| Crystal | Symmetry | System | Method | Remark | Surface energy γ [J m-2] |
|---|---|---|---|---|---|
| Mn2Zn5(1 0 0) slab | C2/c | slab thickness = 11.7 Å | PET-OMat-S (machine-learned potential) | not the ground state | 1.02 |
| La3Al2Sn2(0 1 0) slab | Immm | slab thickness = 6.8 Å | r2SCAN | - | 1.16 |
| Sc2N(11-20) slab | P6_3mc | slab thickness = 9.6 Å | r2SCAN | doubtful: the cells may differ in a second way, such as a distortion that only some of them made, so their differences needn't come from the stated change | 1.75 |
| Mg2Pd2Ga3 | C2/m | (001) surface, 6.2 Å film | MACE-MPA-0 (machine-learned potential) | - | 1.04 |
| ordered PdGe0.5Si0.5(1 0 0) slab | P2_1 | slab thickness = 4.9 Å | BLYP | doubtful: it includes the strain energy of another functional's geometry | 0.13 |
| TaRh6Pt5 | Cmmm | (010) surface, 17.4 Å film | HSE06 | doubtful: it includes the strain energy of another functional's geometry | 2.17 |
| AuBi(1 1 0) slab | Fm-3m | slab thickness = 6.2 Å | PBEsol | - | 0.58 |
| Li3NdBi2 | P-3m1 | (10-10) surface, 8.1 Å film | PBEsol+SOC | - | 0.86 |
| α-zirconium monosilicide(1 1 0) slab | - | slab thickness = 5.0 Å | r2SCAN+SOC | - | 1.89 |
| CaAuAs(11-20) slab | P-6m2 | slab thickness = 10.8 Å | MACE-MPA-0 (machine-learned potential) | - | 0.80 |
| Sr3Cu4Al2(1 1 0) slab | C2/m | slab thickness = 12.0 Å | HSE06 | doubtful: it includes the strain energy of another functional's geometry | 0.92 |
| ordered CoIn0.2Al0.8(1 1 0) slab | P4/mmm | slab thickness = 8.0 Å | optPBE-vdW | doubtful: it includes the strain energy of another functional's geometry | 1.91 |
| GeSc2Te4(1 0 0) slab | I-4m2 | slab thickness = 8.7 Å | r2SCAN | - | 0.30 |
| Y5Ru4Ni | P4/mmm | (110) surface, 7.1 Å film | SevenNet-l3i5 (machine-learned potential) | - | 1.06 |
| La3ZnIn2(10-10) slab | P-3m1 | slab thickness = 4.7 Å | r2SCAN | - | 0.86 |
| HgS (mercury(II) sulfide) | P4_2/mnm | (1 0 1) slab, slab thickness = 14.4 Å | PBEsol | - | 0.20 |